First-principles data

| Compound | Symmetry | System | Functional | Result |
|---|---|---|---|---|
| Ir$_5$Ru$_4$V$_4$(1 0 0) | I4/m | 4.8 Å slab | DFT-PBEsol | D(E) averaged from about 0.2 eV below to about 0.2 eV above E$_F$ 1.142 states/eV per atom; spin polarisation near the Fermi level 12.36 %; maximum spin magnetic moment on a single atom 0.595 μB |
| Al$_6$PtLa$_2$Si$_4$(10$\bar{1}$1) | R$\bar{3}$m | 10.8 Å slab | DFT-PBEsol | D(E) averaged from about 0.2 eV below to about 0.2 eV above E$_F$ 0.317 states/eV per atom |